First-principles data

Compound  System  Theory  Remark  Result
amorphous indium gallium oxide with an atomic In:Ga ratio of 3:1  O atom (bonded to 4 In at 2.15 to 2.36 Å), defect-free, quenched sample 3  HSE06 on r2SCAN geometries  such values missed their lab check; a learned potential made the glass  electric quadrupole coupling constant C_Q of the O-17 nucleus 3.15 MHz
amorphous InGaZnO4 of low density (5.24 g/cm³)  O atom (bonded to 2 In and 1 Ga at 1.85 to 2.13 Å) (the higher in coupling of 2 such), defect-free, quenched sample 8  LAK on r2SCAN geometries  such values missed their lab check; a learned potential made the glass  electric quadrupole coupling constant C_Q of the O-17 nucleus 4.41 MHz
amorphous mixed oxide of indium, gallium and zinc in the atomic proportions 5:1:3  O atom (bonded to 1 In, 1 Ga and 2 Zn; to 1 Ga and 2 Zn without the defect; 2.88 Å from the defect) at an O vacancy holding two H (charge 0; as two H on metals; the missing O was bonded to 2 In and 1 Zn; nearest metals In at 2.1 Å, In at 2.1 Å, Zn at 2.2 Å, In at 3.2 Å and Zn at 3.2 Å)  HSE06 on r2SCAN geometries  such values missed their lab check; a learned potential made the glass; the sign means little, as η is near 1  electric quadrupole coupling constant C_Q of the O-17 nucleus 2.65 MHz
Ga$_{2}$O$_{3}$ in the amorphous phase  O atom (bonded to 3 Ga; 2.93 Å from the defect) at an O vacancy (charge +2; the missing O was bonded to 3 Ga; nearest metals Ga at 2.0 Å, Ga at 2.1 Å, Ga at 2.7 Å, Ga at 3.0 Å and Ga at 3.0 Å)  r²SCAN  such values missed their lab check; a learned potential made the glass  electric quadrupole coupling constant C_Q of the O-17 nucleus 5.57 MHz; asymmetry parameter η of the electric field gradient tensor 0.73
amorphous mixed oxide of indium, gallium and zinc in the atomic proportions 10:1:1  O atom (bonded to 3 In at 2.06 to 2.11 Å), defect-free, quenched sample 2  LAK on r2SCAN geometries  such values missed their lab check; a learned potential made the glass  electric quadrupole coupling constant C_Q of the O-17 nucleus 5.71 MHz